Compound; Symmetry; Functional; Theoretical E_onset − Eg [eV]; Lowest photon energy with direct absorption coefficient α_dir ≥ 10 μm⁻¹ [eV]; Direct contribution to the absorption coefficient at 589 nm [per μm]; Theoretical maximum power conversion efficiency of a 0.5 μm thick solar cell from direct absorption [%]
KTl2TiCl6; P-1, #2; r²SCAN+U+rVV10 shifted to the HSE06 gap; 1.63; 4.42; 0.00; 1.2
Ba2U(SH)S4; Cmc21; r²SCAN+rVV10 shifted to the HSE06 gap; 0.40; 3.41; 0.00; 7.3